[DFT-PBEsol] Pt3Pd2Cu (P-3m1): volume = 14.3 Å³/atom